vdW-DF-cx gives a sheet of GeTiO3 (R-3) (2 layers) an electron affinity χ of 4.02 eV.
PBE gives GeSi3(11-20) (R3m) (3.9 Å film, hydrogen-capped) an electron affinity χ of 2.96 eV.
PBEsol gives BaHfO6SrZr(1 0 0) (I-4) (8.8 Å film) an electron affinity χ of 2.22 eV.
HSE03 gives polar orthorhombic HfO2(1 0 0) (Pca21) (7.9 Å film) an electron affinity χ of 2.73 eV. In experiments on HfO2 (phase not stated), the electron affinity is 2.5 eV.